compound	symmetry	theory	ΔH_f [eV atom⁻¹]
MgHfAg4	Cmmm	OFR2	-0.11